formula; symmetry; case; theory; remark; result
CoC4N2H4Cl2; -; neutral carbon vacancy in a sheet, 26-site supercell; DFT (LDA); doubtful; "calculated largest spacing between adjacent energy levels near the Fermi level 0.268 eV; calculated E_LUMO − E_HOMO 0.000 eV"
TaPd3 (001); #59; 4.8 Å slab; optB88-vdW; doubtful: it includes the strain energy of another functional's geometry; surface energy per unit area 1.8 J m-2
LaYIn6; P-6m2; neutral Y-on-In antisite (site 2 of 2), 24-atom cell, from the pure elements; MACE-MPA-0 (machine-learned potential); -; formation energy 0.1 eV
Ti4C3O; #65; neutral carbon vacancy (site 2 of 2), 32-site supercell; DFT-r2SCAN; -; density of states within about 0.4 eV of the Fermi energy 0.326 states/eV per atom